| Crystal | Space group | System | Functional | Remark | Result |
|---|---|---|---|---|---|
| SrZrO2Te | No. 123 | - | GW (G0W0 from PBEsol) | - | calculated band gap Eg 2.27 eV |
| ordered Rb0.5Na0.5LiO | No. 31 | +2.4% uniaxial strain along [001] | DFT-r2SCAN | - | electron effective mass 0.49 mₑ |
| Cs2PtC2 | No. 164 | - | DFT (LDA) | - | calculated Eg^dir 1.205 eV |
| ordered Mg0.5Zn0.5Te | No. 160 | -1.5% uniaxial strain along [11-20], other dimensions held | HSE06@PBE | - | calculated Eg^dir 2.187 eV |
| RhPtTi2 | P4/mmm | - | DFT-PBE | doubtful: it includes the strain energy of another functional's geometry | formation enthalpy -0.75 eV/atom |
| ZrTa3Si4 | Pmm2 | - | PET-OMat-S (machine-learned potential) | - | volume 16.7 A^3/atom |
| ordered CdS0.5Se0.5 | No. 187 | - | DFT-PBEsol | without LO-TO splitting | highest optical phonon frequency at Γ 212 1/cm |
| ordered MgSnS1.5Se0.5 | No. 6 | - | DFT (LDA) | - | directionally averaged hole effective mass (harmonic mean) 0.299 mₑ |